Computed values

Zr2Zn3Ga3 (space group Pmmm) / r2SCAN / interband contribution to ε_2 at 0.5 eV: 8.1 / interband contribution to ε_2 at 0.75 eV: 8.8 / interband contribution to ε_2 at 1 eV: 9.7 / interband contribution to ε_2 at 1.25 eV: 12 / interband contribution to ε_2 at 1.5 eV: 15 / interband contribution to ε_2 at 2 eV: 19
La4N3 (space group #166) / r2SCAN+rVV10 / elastic tensor component C11: 145 GPa / elastic tensor component C12: 51.9 GPa / elastic tensor component C13: 37.6 GPa / elastic tensor component C33: 117 GPa / elastic tensor component C44: 8.8 GPa / elastic tensor component C14: 0.5 GPa
Sr4SnSe5 (space group #79) / r2SCAN+rVV10 / average volume per atom: 30 Å^3/atom
Ti4Co3Rh (space group #166) / r2SCAN / average volume per atom: 14 Å^3/atom
Sr2YAu2 (space group #127) / r2SCAN / strontium electric field gradient (V_zz): -4.34 ×10²¹ V/m² / quadrupole asymmetry parameter for strontium: 0.07 / Sr quadrupolar coupling constant C_Q (absolute value): 32.0 MHz / highest nuclear quadrupole resonance frequency of strontium: 5.33 MHz / yttrium electric field gradient (V_zz): 4.20 ×10²¹ V/m² / quadrupole asymmetry parameter for yttrium: 0.00
Ni3PtO2(BO3)2 (space group #12) / r2SCAN+U / boron electric field gradient (V_zz): 2.71 ×10²¹ V/m² / quadrupole asymmetry parameter for boron: 0.64 / B quadrupolar coupling constant C_Q (absolute value): 2.66 MHz / highest nuclear quadrupole resonance frequency of boron: 1.42 MHz
Rb2PuHCl6 (space group #2) / r2SCAN+rVV10 / average volume per atom: 29 Å^3/atom
SrCu2SeS (space group Cmcm) / r2SCAN / intensity reflection coefficient at 450 nm: 25 % / intensity reflection coefficient at 550 nm: 35 % / intensity reflection coefficient at 633 nm: 36 % / intensity reflection coefficient at 650 nm: 35 %
ordered Ta0.125Nb0.875 (space group #139) / r2SCAN / calculated E_gap: 0.0 eV
Ge2SiSe6 (space group #15) / r2SCAN / r2SCAN E_g w/o SOC: 1.42 eV
spinel Mn ferrite (space group #227) / r2SCAN+U / Bader volume averaged over Mn sites: 11.6 Å3 / Bader volume averaged over Fe sites: 7.6 Å3 / Bader volume averaged over O sites: 12.7 Å3
Rb2OsO2F4 (space group C2/m) / r2SCAN shifted to the HSE06 gap / optical absorption edge at 1 μm⁻¹ (direct transitions only): 3.39 eV / calculated absorption onset relative to the band gap: 0.20 eV / optical absorption edge at 10 μm⁻¹ (direct transitions only): 5.65 eV / direct contribution to the absorption coefficient at 589 nm: 0.00 per μm / photovoltaic efficiency limit of a 0.5 μm film from direct optical transitions: 1.2 %